Compound	Case	Theory	Remark	Result
free pair of neutral oxygen and palladium atoms	lowest electronic state found	scalar-relativistic r2SCAN	-	energy of the highest occupied orbital at an internuclear distance of 0.2 Å -5.74 eV; energy of the highest occupied orbital at an internuclear distance of 0.25 Å -5.14 eV; energy of the highest occupied orbital at an internuclear distance of 0.3 Å -4.52 eV; energy of the highest occupied orbital at an internuclear distance of 0.35 Å -4.72 eV; energy of the highest occupied orbital at an internuclear distance of 0.4 Å -4.79 eV; energy of the highest occupied orbital at an internuclear distance of 0.45 Å -4.62 eV
bare TiN(100)	reaction Ru(EtCp)(dmpd) → Ru(dmpd)* + EtCp* (Ru(EtCp)(dmpd) = (2,4-dimethylpentadienyl)(ethylcyclopentadienyl)ruthenium) at a full inhibitor layer of acetic acid (bound by AcOH → C2H3O2* + ½ H2; 5.6 per nm²), 1.78 nm² cell	r2SCAN+rVV10	not checked against measurements; a surface atom is drawn up, over an unknown barrier; from a constrained structure, not a true saddle; its electronic state is in doubt	TS energy relative to separated reactants 6.15 eV; Ea from the adsorbed state 6.78 eV; change in transition-state energy on inhibition, inhibited minus uninhibited, most favourable site on each surface 5.88 eV